DFT results

Q: What does PET-OMAD-S (machine-learned potential) give for ordered ScTe₂.₅S₀.₅ (space group Cm) (remark: doubtful: it includes the strain energy of another functional's geometry)?
A: The ΔH_mix relative to ScTe₃ (Cmcm) and ScS₃ (Cmcm) is 35.99 meV/atom.